Calculated properties

At the GGA-PBE level, Zr3Al (L12, Al richness 1) shows a WF spread of 256 meV and an avg. surface stress of 1.35 N/m. At the GGA-PBE level, the compound AuIn2 (C1) with indium richness equal to 0.2 shows a WF spread of 142 meV and an avg. surface stress of 0.604 N/m.